Simulation summary

We ran DFT (PBEsol) on RuFe (R-3m) (remark: not the ground state; doubtful: it includes the strain energy of another functional's geometry) and found that its energy relative to the Cmmm structure is -131.0 meV/atom. When AgAl (R-3m) (initial space group R-3m) is calculated with PET-MAD-S 1.6 (machine-learned potential), the energy relative to the Cmmm structure is -40.54 meV/atom. When CoCu (Pm-3m) is calculated with DFT-LDA (remark: doubtful: it includes the strain energy of another functional's geometry), the energy relative to the Cmmm structure is 60.34 meV/atom. When MnFe3 (P4/mmm) is calculated with MEAM (force field), the energy relative to the Cmmm structure is -26.82 meV/atom.